DFT results

Task: estimate the r²SCAN and r²SCAN+rVV10 result for K2NiAs2 in Cmcm.
Answer: electronic permittivity 8.24, ionic permittivity 4.01, refractive index 2.87, birefringence 0.741, reflectance below the gap 0.234 and electronic polarisability 21.6 Å³ per formula unit

Task: estimate the DFT (r2SCAN) result for tetragonal N₁₁Pr₃Si₆ in No. 100.
Answer: electronic permittivity 5.11, ionic permittivity 7.83, refractive index 2.26, birefringence 0.075, reflectance below the gap 0.149 and electronic polarisability 34.4 Å³ per formula unit

Q: What does r²SCAN and r²SCAN+rVV10 give for rhombohedral AsBa₆P₃ in No. 146?
A: The electronic permittivity is 6.65, the ionic permittivity is 6.92, the refractive index is 2.58, the birefringence is 0.169, the reflectance below the gap is 0.195 and the electronic polarisability is 64.5 Å³ per formula unit.

Task: estimate the hybrid DFT (HSE06) result for ErCu3Fe4O12 in Im-3.
Answer: electronic permittivity 7.87, refractive index 2.81, birefringence 0.000, reflectance below the gap 0.225 and electronic polarisability 33.0 Å³ per formula unit